First-principles data

| compound | system | method | remark | Schottky barrier for electrons Φ<sub>Bn</sub> (P away from the contact) [eV] | φ<sub>Bn</sub> at the interface where P points from the film into the electrode [eV] | Φ<sub>p</sub> (P pointing away from the interface) [eV] | p-type SBH (polarization into the interface) [eV] |
|---|---|---|---|---|---|---|---|
| a shorted capacitor of polar (Pca21) Hf0.5Zr0.5O2 (001) between Ti-ended TiN(111) electrodes | 8 cation planes thick, ordered alloy, rock-salt TiN strained to fit the film, abrupt single-domain model, polarization counted from cubic fluorite, with Sc in place of all the outermost cations and 1/2 O removed for each outermost cation at its top interface, polarized toward the top interface | TASK on r²SCAN+rVV10 geometries | the same calculation in HSE06 missed its lab check; electrons in the film probably pin an interface's barrier; the film became distorted at an interface | 1.06 | 0.45 | 4.27 | 4.87 |